Simulation summary

Im-3m Li(111) on P6/mmm SrAg5(0001); r²SCAN+rVV10; work of separation 1.64 J/m²; shortest distance across 2.56 Å; contact potential -1.26 eV
cubic Al(100) grown on orthorhombic ZrGe2(021); r²SCAN+rVV10; work of separation 1.75 J/m²; shortest distance across 2.39 Å; contact potential -0.343 eV